DFT results

* clean GaAs(001)-c(4×4)β, reaction Te(C2H5)2(g) → TeC2H5* + C2H5* (dissociative adsorption) at the two atoms of one dimer (bare As and bare As), the dimer is the middle one of its block, 1.28 nm² cell: r2SCAN+rVV10 zero-point correction to the activation barrier (from the adsorbed state) -0.16 eV, zero-point correction to the transition-state energy (relative to the separated reactants) -0.15 eV, zero-point correction to the adsorption energy before reaction 0.01 eV, zero-point correction to the reaction energy (from the separated reactants to the product) 0.00 eV
* gas-phase dissociative electron attachment e⁻ + ScH(iPr)2 → Sc(iPr)2⁻ (rearranged) + H: r2SCAN-D4//ωB97X-D3(BJ) (remark: not checked against measurements) thermochemical threshold energy at 0 K 2.55 eV
* low-cristobalite SiO₂(101) (single-silanol coverage: 4.9 nm⁻²), band of the Si-O stretch of OH bonded to Si (mixed with the bend of OH bonded to Si; motion of the slab's own bonds; the lower in wavenumber of 2 such; 2 modes per cell) at the reacting site after the step Ru(chd)(CO)3 → Ru(chd)(CO)2* + CO (chd = 1,3-cyclohexadiene), cell covering 1.6 square nanometres: r2SCAN+rVV10 (remark: such values missed their lab check in r2SCAN+rVV10; the product may have lower forms) harmonic wavenumber of the band's lowest mode 915 cm-1, harmonic wavenumber of the band's highest mode 924 cm-1
* non-crystalline In–Ga–Zn oxide with [In]:[Ga]:[Zn] = 2:3:1, O atom (neighbours Ga at 1.88 Å (which has 4 O), In at 2.13 Å (5 O), In at 2.17 Å (6 O); 2.78 Å from the defect) at an O vacancy (charge +2; the missing O was bonded to 2 In, 1 Ga and 1 Zn; nearest metals In at 2.0 Å, Zn at 2.0 Å, In at 2.4 Å, Ga at 2.6 Å and Ga at 3.6 Å), 1 eV line broadening, absolute energy scale set by the measured peak of ZnO: r2SCAN with half a core hole (remark: not checked against measurements; a learned potential made the glass) peak cross-section of the O K-edge absorption (1st of 4 peaks) 0.84 Mb, peak cross-section of the O K-edge absorption (2nd of 4 peaks) 0.91 Mb, peak cross-section of the O K-edge absorption (3rd of 4 peaks) 0.96 Mb, peak cross-section of the O K-edge absorption (4th of 4 peaks) 0.81 Mb
* ordered Hf₀.₅Zr₀.₅O₂ (Pc), C on the O site next to Y on the Zr site (CO–YZr), polar orthorhombic phase, alternating Hf/Zr (001) layers, charge state +1, O site coordinated by 2 Zr (2.04–2.16 Å) and 1 Hf (2.13 Å): r2SCAN meta-GGA Bader charge of O (one atom 3.8 Å from the defect's centre) -1.34 e, Bader charge of O (one atom 4.4 Å from the defect's centre) -1.34 e, Bader charge of O (one atom 4.9 Å from the defect's centre) -1.32 e
* anatase TiO2 (I41/amd), vacancy of Ti, net spin 0 μB at charge -2 and 1 μB at charge -3, in a metastable form at charge -2: DD-r2SCAN (remark: one charge is never the lowest (negative U)) mass-weighted displacement ΔQ between the charge states (-2/-3) 5.18 amu^½ Å, largest displacement of an atom between the charge states (-2/-3) 1.06 Å
* HfO₂, Hf knock-on, monoclinic P2_1/c baddeleyite structure with a < b < c and β = 99°, CN = 7 (O), 192-atom cell, 0 K, knock-on about 3° from the direction straight at one bonded neighbour, 3° off aiming at a bonded neighbour, 112° to [001], line of flight 0.2 Å from the O atom 2.0 Å in front, one MD trajectory after a 51.4 eV recoil: r2SCAN molecular dynamics time of the highest potential energy 150.4 fs, distance of the struck atom from its site (at the highest potential energy) 3.18 Å, closest Hf-Hf approach in the cell 2.32 Å, closest Hf-O approach in the cell 1.52 Å, closest O-O approach in the cell 1.58 Å
* wurtzite GaN (P63mc), Cd on Ga's site next to Ge on Ga's site, in its lowest form at each charge: HSE06 hybrid DFT (remark: not checked against measurements) transition level above the valence band top at a hydrostatic volume change of -1.5% (+1/0) 0.142 eV, transition level above the valence band top at a hydrostatic volume change of +1.5% (+1/0) 0.158 eV, transition level above the valence band top at -2% biaxial strain in the (001) plane (+1/0) 0.133 eV, transition level above the valence band top at +2% biaxial strain in the (001) plane (+1/0) 0.062 eV, transition level above the valence band top at -1% strain under uniaxial stress along [100] in the most favourable orientation (+1/0) 0.135 eV, transition level above the valence band top at +1% strain under uniaxial stress along [100] in the most favourable orientation (+1/0) 0.145 eV
* elementary step HCOOH* → COOH* + H* on the Ir(111) surface precovered by 2.5 Me-amd nm⁻², 1.61 nm² cell, Me-amd: N,N'-dimethylacetamidinate: optB88-vdW//rev-vdW-DF2 (remark: not checked against measurements) reaction energy (each species adsorbed separately) -0.45 eV
* reaction Al(EtCp)* → Al* + (EtCp)* on Al/Ru-terminated RuAl(110): harmonic transition-state theory on RPBE//rev-vdW-DF2 (remark: the barrier may be too low, as DFT didn't follow the whole path; DFT didn't follow the whole path) log10 of the forward rate constant in s⁻¹ (200 °C) 2.2, log10 of the forward rate constant in s⁻¹ (300 °C) 4.0, log10 of the forward rate constant in s⁻¹ (400 °C) 5.3, log10 of the backward rate constant in s⁻¹ (300 °C, per site at unit coverages) 8.3, log10 of the reaction probability per collision from the gas (300 °C) 0.0
* non-crystalline In-Ga oxide of metal composition In:Ga = 1:1, In atom (bonded to 6 O; 3.44 Å from the defect) at an O vacancy holding one H (charge +1; as H on metal; the missing O was bonded to 2 In and 2 Ga; nearest metals Ga at 1.6 Å, In at 2.2 Å, In at 2.3 Å, Ga at 2.6 Å and Ga at 3.6 Å): LAK on r2SCAN geometries (remark: such values missed their lab check, which had only other elements; a learned potential made the glass; the sign means little, as η is near 1) quadrupole coupling C_Q of ¹¹⁵In 233 MHz
* N diffusion along the fcc Cu Σ3[1-10](111) STGB: r2SCAN meta-GGA (remark: this method missed its lab check) energy of the substitutional N above the most stable state of N there 0.85 eV, energy of the interstitial N above the most stable state of N there 0.00 eV
* non-crystalline In-Ga oxide of metal composition In:Ga = 2:1, Ga atom (with a share of the trapped electrons; neighbours O at 1.86, 1.91 and 1.98 Å; nearest metal In at 2.62 Å; 2.75 Å from the defect) at an O vacancy holding one H (charge -1; as H on metal; the missing O was bonded to 2 In and 1 Ga; nearest metals In at 1.9 Å, In at 2.0 Å, Ga at 2.8 Å, In at 3.4 Å and In at 3.4 Å): HSE06 ΔSCF on r2SCAN geometries (remark: not checked against measurements; a learned potential made the glass; it may ionize in a larger cell; metals trap two of the electrons, and in HSE06 such forms are almost never as stable as charge +1; includes a lasting rearrangement of the glass; without the cell's charged background, about 0.2 eV higher per unit of positive charge) core-level Ga 2p binding-energy shift (relative to its element's mean in the defect-free film) -0.73 eV
* clean (100) facet of the cubic polymorph of TaN (distorted structure), surface Ta atom (bonded to 5 N, and to Pt of the adsorbate; 0.5 Å below the adsorbate-free surface's top heavy atom) beside intact adsorbed Pt(MeCp)Me3, coverage 0.65 × 10¹⁴ cm⁻²: r2SCAN ΔSCF on r2SCAN+rVV10 geometries (remark: its lab check passed, but had no case like this; the thin slab distorts; the surface is metastable, as it has a lower form; partly dissociated, with a bond stretched by over 18%; the slab is probably too thin, so it may be 0.4 eV off) core-level Ta 4f7/2 binding-energy shift (relative to the substrate's own line) 0.08 eV, initial-state part of the Ta 4f7/2 shift (relative to the substrate's own line) 0.05 eV, final-state (screening) part of the Ta 4f7/2 shift (relative to the substrate's own line) 0.03 eV
* tetragonal (P42/nmc) ZrO2 with Si on 3.12% of the cation sites and Ce on 3.12% of the cation sites, stress-free, one quasi-random Zr30SiCeO64 cell: r2SCAN+rVV10 (remark: not checked against measurements) shortest edge of the pseudocubic cell 5.084 Å, middle edge of the pseudocubic cell 5.088 Å, longest edge of the pseudocubic cell 5.197 Å
* crystalline Be₄(NO₃)₆O, crystalline molecular solid of P3 symmetry, 3 formula units per primitive unit cell: rev-vdW-DF2 (remark: this method missed its lab check on differences between like compounds) change in zero-point energy on sublimation -4.0 kJ/mol
* amorphous Si3N4 with 4.3 F and 4.3 NH per nm², etch step (*N)2(*NH)SiF + H2O(g) → (*N)2SiF(OH)···*NH2 (H2O adding across the Si-N back bond (to *NH)), at the Si that starts bonded to F at 1.59, N at 1.69, N at 1.80 and N at 1.84 Å, 1.16 nm² cell: HSE06-D3(BJ)//r2SCAN+rVV10 (remark: not checked against measurements; its edge-sharing tetrahedra may be unusually reactive; one patch of a glass that a learned potential made; one site of one small amorphous model; other bonds change too; the surface is metastable, as it has a lower form) reaction energy (from the separated reactants to the product) -2.40 eV
* diamond cubic Si (Fd-3m), Sn on Si's site next to interstitial N, net spin 0 μB at charge +1 and 1 μB at charge 0: HSE06 + one-dimensional multiphonon theory (remark: from an extrapolated curve; other routes probably dominate; such values missed their lab check badly, and real capture can be far faster) direct multiphonon capture cross-section at 300 K (electron capture at charge +1) 1.6e-18 cm², direct multiphonon capture cross-section at 150 K (electron capture at charge +1) 2.6e-20 cm², direct multiphonon capture cross-section at 450 K (electron capture at charge +1) 2.1e-17 cm², direct multiphonon capture coefficient at 300 K (electron capture at charge +1) 3.3e-11 cm³/s, activation energy of the capture cross-section near 300 K (electron capture at charge +1) 0.17 eV
* amorphous In-Ga-Zn oxide (In:Ga:Zn = 2:1:3), O atom (bonded to 2 In and 1 Zn; 3.11 Å from the defect) at an O vacancy (charge 0; the missing O was bonded to 3 In; nearest metals In at 1.9 Å, In at 2.0 Å, In at 2.6 Å, Ga at 2.7 Å and Ga at 3.2 Å): LAK on r2SCAN geometries (remark: such values missed their lab check; a learned potential made the glass) quadrupole coupling C_Q of ¹⁷O 4.79 MHz
* beta-Ga₂O₃, Li on the Ga site next to S on the O site (LiGa–SO), charge +2, at a 6-fold site of Ga and a 4-fold site of O, C1 but nearly Cs symmetry, local vibrational mode: the 2nd highest of 2, an asymmetric O-S-O stretch: r2SCAN meta-GGA (remark: its lab check passed, but had no case like this) harmonic wavenumber 867 cm-1, harmonic wavenumber (³⁴S in place of ³²S at the defect's S) 859 cm-1
* Mg-doped GaP (F-43m, 6.25% of Ga sites substituted, 1.5×10²¹ cm⁻³), non-SOC calculation, ordered array of neutral impurities, host at its undoped r2SCAN lattice constants: r2SCAN meta-GGA (remark: not checked against measurements) Fermi level below the valence band edge (undoped host with as many holes in jellium) 0.333 eV
* an extra Pd atom in hydrogenated amorphous silicon carbonitride (SiCN:H) with 39% H, charge -1, Fermi level at mid-gap, mean over cells' lowest sites: r2SCAN+rVV10 on r2SCAN geometries (remark: not checked against measurements; the glass is a bond-switching model) solution energy (against bulk Pd) 2.08 eV, solution energy (against a free Pd atom) -2.36 eV
* 4H-CSi, Li on the C site (LiC), 4H polytype, C k site, charge state +1, off-site Li resembling an interstitial-vacancy pair, free-carrier scattering neglected, directionally averaged: PBEsol (partly with r2SCAN force constants) + T-matrix and Boltzmann transport (remark: the same calculation in r2SCAN missed its lab check on dopants that give free carriers; the defect's scattering is probably a little low; rough, as it's largely extrapolated to long waves; from a small supercell, whose images affect the defect strongly; sensitive to a small gap between the defect's levels) lattice thermal conductivity at 300 K (1e21 defects/cm³) 44.4 W/(m K)
* Ti5Si3 (P63/mcm), Mn5Si3-type structure, in tension along [2-1-10], other stresses relaxed: r2SCAN meta-GGA (remark: run without spin, though a magnetic state lies lower at the highest stress) true tensile stress (at 15% tensile strain) 26.0 GPa, true tensile stress (at 17.5% tensile strain) 27.9 GPa, true tensile stress (at 20% tensile strain) 28.9 GPa, true tensile stress (at 22.5% tensile strain) 28.2 GPa